Calculated properties

compound; space group; case; theory; remark; result
HgAg2GeSTe3; Cm, no. 8; substitutional Cl on the S site, on 1 of 4 sublattice sites; PBEsol; doubtful; substitution energy 0.0 eV
Bi2Sc2Se4TeS; C2/m, no. 12; -; LDA; doubtful: it includes the strain energy of another functional's geometry; formation energy -0.9 eV per atom